DFT results

HfZr2TiO8 [P-4m2] | GGA-PBE (remark: doubtful) | hole mass (harmonic mean over directions) 1.608 m_e
CdSnO2 [P4/nmm], at 2 GPa | GLLB-SC | hole mass (harmonic mean over directions) 0.746 m_e